Simulation summary

| compound | symmetry | system | measured | method | remark | electron affinity (EA) [eV] |
|---|---|---|---|---|---|---|
| monoclinic Ca2RhF8(001) surface | C2/m, monoclinic | 8.5-Å-thick slab | - | HSE12s | doubtful: this k-mesh is coarse for a metal | 5.50 |
| orthorhombic Mn2ZrWO8(010) surface | Cmmm, orthorhombic | 3.5-Å-thick slab | - | HSE06 | not the ground state | 5.36 |
| YBr3 (yttrium(III) bromide) | - | free-standing 2D crystal | - | PBEsol | - | 3.40 |
| MgO | P63mc | (11-20) surface, 4.9 Å film | MgO (rocksalt, Fm-3m): electron affinity 0.85 eV (300 K) | SCAN | - | 2.37 |
| tetragonal Sn3Ge2Si(100) surface | I-4m2, tetragonal | 6.5 Å film with H-terminated surfaces | - | PBEsol | - | 3.58 |
| GaAlN2 | Cm | (010) surface, 4.7 Å film | - | HSE06@PBE | - | 3.44 |
| monoclinic aluminium niobate(001) surface | C2/m, monoclinic | 18.5-Å-thick slab | - | HSE06@PBE | - | 2.86 |
| monoclinic YNbO4 (yttrium niobate) | P2/c, monoclinic | (010) face, 10.8-Å-thick slab | - | LDA | - | 4.03 |